1. Co$_{3}$Ni (Pm-3m, cubic): CHGNet 0.3.0 (machine-learned potential) atomic volume 11 Å³ per atom
2. As$_{2}$Ga$_{2}$In$_{5}$Sb$_{5}$ (R3m, rhombohedral), neutral Sb vacancy (site 2 of 5), 42-atom cell, from the pure elements: PBEsol (remark: doubtful: it relaxed to a cell whose proportions differ from the given one's by over 8%) defect formation enthalpy ΔH$_{f}$ 2.3 eV
3. CoInS$_{3}$Ti (P2$_{1}$/m, monoclinic), Ti-site Cd, 1 in 6: r²SCAN electronic density of states near the Fermi level (within about 0.4 eV) 0.291 states/eV per atom, spin polarization near E$_{F}$ -35.52 %, total spin magnetic moment of the cell 13.04 μB, maximum spin magnetic moment on a single atom 2.095 μB
4. Cl$_{6}$CrNa$_{3}$ (P-31c, trigonal), Cl-site S, 1 in 24: r²SCAN (remark: doubtful) substitution energy E$_{sub}$ 2.7 eV
5. Al$_{6}$La$_{2}$PtSi$_{4}$ (R-3m, rhombohedral), (10-11) surface, 3.6 Å film: r²SCAN calculated band-gap energy 0.0 eV
6. HfSi$_{3}$Ta$_{4}$ (I4/mcm, tetragonal), (101) surface, 11.3 Å film: r2SCAN+SOC (remark: doubtful: it includes the strain energy of another functional's geometry) E$_{surf}$ 2.1 J/m^2
7. Br$_{6}$Mn$_{2}$Pb, Br-site Te (next to 3 Mn) in a sheet, 1 in 18: HSE06 calculated widest DOS gap near the Fermi level E$_{F}$ 2.231 eV, total spin magnetic moment of the cell 29 μB, maximum spin magnetic moment on a single atom 4.576 μB
8. PtSSe$_{2}$Y$_{4}$ (P2/m, monoclinic), neutral Pt vacancy, 32-atom cell: vdW-DF2 electronic density of states near the Fermi level (within about 0.4 eV) 0.592 states/eV per atom